## amorphous InGaZnO4 of low density (5.53 g/cm³), O atom (bonded to 2 Ga and 1 Zn; 2.73 Å from the defect) at interstitial H (charge -1; as H on metal; nearest metals Ga at 1.5 Å, Ga at 2.5 Å, Ga at 2.6 Å, Zn at 3.2 Å and Ga at 3.4 Å)
r²SCAN results
remark: not checked against measurements; a learned potential made the glass; usually not the lowest form at this charge; includes a lasting rearrangement of the glass; without the cell's charged background, about 0.2 eV higher per unit of positive charge; with the core hole its sign may differ
O 1s XPS binding energy shift (initial-state approximation) referenced to the mean of all O sites in the defect-free film: -0.04 eV
O 1s BE shift (initial state only, same atom, defective minus pristine): -0.08 eV